Simulation summary

At the optB88-vdW on rev-vdW-DF2 geometries level, an ordered monolayer of the carboxylic acid C12H24O2 (R-COOH → RCOO* + ½ H2, R = undecyl) on clean copper (100) surface (4.51 molecules per nm², 2 per cell) (remark: this kind of calculation missed its lab check; such changes were mostly too negative; noisy by about 0.05 eV) shows a change in work function after coating (Δφ) of -0.75 eV.
According to r2SCAN+rVV10 on rev-vdW-DF2 geometries, an ordered monolayer of the phosphonic acid C10H6F17O3P (R-PO(OH)2 → RPO3H* + H*, R = 1H,1H,2H,2H-perfluorodecyl, H* on a surface anion) on bare monoclinic HfO2(001) (2.53 molecules per nm², 2 per cell) (remark: this kind of calculation missed its lab check; such changes were mostly too negative; protons moved, so the layer isn't quite the equation's product; includes a rearrangement of the surface) has a coating-induced work function change Δφ from the vacuum level shift under flat-band conditions of -0.63 eV.
At the r2SCAN+rVV10 on rev-vdW-DF2 geometries level, an ordered monolayer of the phosphonic acid C18H39O3P (R-PO(OH)2 → RPO3* + H2, R = octadecyl) on bare W(110) (3.54 molecules per nm², 1 per cell) (remark: this kind of calculation missed its lab check; such changes were mostly too negative) shows a change in work function after coating (Δφ) of -1.67 eV.
According to rev-vdW-DF2, an ordered monolayer of the amine C12H27N (R-NH2 → RNH2*, R = dodecyl) on clean ruthenium (0001) surface (3.97 molecules per nm², 1 per cell) (remark: this kind of calculation missed its lab check; such changes were mostly too negative) has a change in work function after coating (Δφ) of -2.68 eV.
At the optB88-vdW on rev-vdW-DF2 geometries level, an ordered monolayer of the thiol C10H5F17S (R-SH → RS* + H*, R = 1H,1H,2H,2H-perfluorodecyl, H* on a surface anion) on bare anatase TiO2(101) (2.07 molecules per nm², 2 per cell) (remark: this kind of calculation missed its lab check; such changes were mostly too negative; protons moved, so the layer isn't quite the equation's product) shows a coating-induced work function change Δφ from the vacuum level shift under flat-band conditions of -0.26 eV.
At the optB88-vdW on rev-vdW-DF2 geometries level, an ordered monolayer of the phosphonic acid C6H7O3P (R-PO(OH)2 → RPO3H* + H*, R = phenyl, H* on a surface anion) on bare Cu₂O(111) surface (3.23 molecules per nm², 1 per cell) (remark: this kind of calculation missed its lab check; such changes were mostly too negative; a non-stoichiometric surface may be more stable; includes a rearrangement of the surface) shows a coating-induced work function change Δφ from the vacuum level shift under flat-band conditions of -1.02 eV.
At the r2SCAN+rVV10 on rev-vdW-DF2 geometries level, an ordered monolayer of the sulfonic acid C18H38O3S (R-SO3H → RSO3* + H*, R = octadecyl, H* on a surface anion) on pristine α-Al₂O₃(0001) (2.56 molecules per nm², 1 per cell) (remark: this kind of calculation missed its lab check; such changes were mostly too negative) shows a coating-induced work function change Δφ from the vacuum level shift under flat-band conditions of -0.22 eV.
At the rev-vdW-DF2 level, an ordered monolayer of the thiol C12H10S (R-SH → RS* + ½ H2, R = biphenyl-4-yl) on clean molybdenum (110) surface (3.58 molecules per nm², 1 per cell) (remark: this kind of calculation missed its lab check; such changes were mostly too negative) shows a change in work function after coating (Δφ) of -1.21 eV.